Calculated properties

PBEsol run on monoclinic NaLaAg2Zn2 (Cm, No. 8), (010) facet, 7.0 Å film finished: density of electronic states g(E) within roughly 0.2 eV on either side of the Fermi level = 0.636 states/eV per atom
LDA run on rhombohedral KRbSn2O3 (R-3m, No. 166), neutral K vacancy, 28-atom cell, from the pure elements (remark: doubtful: it includes the strain energy of another functional's geometry) finished: formation enthalpy = 2.9 eV